DFT results

With transition-state theory on ωB97M-V//r2SCAN+rVV10, we obtain for the reaction O-H* + Mo(PhEt)2 → O-Mo(PhEt)(PhEt·H)* (Mo(PhEt)2 = bis(ethylbenzene)molybdenum) at a full inhibitor layer of bis(dimethylamino)dimethylsilane (bound by SiMe2(NMe2)2 + H* → SiC4H12N* + C2H7N; 2.1 per nm²), less one molecule per cell, on a-SiO₂ (4.1 OH/nm²) (lateral cell area 1.45 nm², under 10 Pa of gas) (remark: not checked against measurements; a lower path may exist; a spectator ligand has slipped on or left its metal; an unconfirmed saddle; one patch of a glass that a learned potential made; the reference layer relaxed to a lower form; the slab has a lower form; with estimated vibrations) an Arrhenius activation energy of the reaction from the adsorbed state at 250 °C of 2.75 eV, a log10 of the surface reaction rate constant relative to the adsorbed state, k in s⁻¹, T = 250 °C of -13.8, a log10 of the reverse rate constant in s⁻¹ at 250 °C of -4.7 and a log10 of the reaction probability per surface collision at 250 °C of -23.2.

Calculations on the reaction [C4H7O2]* + Mo(CO)6 → [C4H7O2]Mo(CO)5* + CO at a full inhibitor layer of butanoic acid (bound by nPrCOOH + NH2* → C4H7O2* + NH3; 4.3 per nm²) on NH₂/NH-terminated amorphous Si₃N₄ (4.3 NH₂/nm², 4.3 NH/nm²) (lateral cell area 1.16 nm², under 10 Pa of gas) with transition-state theory on optB88-vdW//r2SCAN+rVV10 (remark: not checked against measurements; its edge-sharing tetrahedra may be unusually reactive; one patch of a glass that a learned potential made; the slab has a lower form; with estimated vibrations) yield an Arrhenius activation energy of the reaction from the adsorbed state at 250 °C of 1.29 eV, a log10 of the surface reaction rate constant relative to the adsorbed state, k in s⁻¹, T = 250 °C of -0.2, a log10 of the reverse rate constant in s⁻¹ at 250 °C of 7.6 and a log10 of the reaction probability per surface collision at 250 °C of -11.3.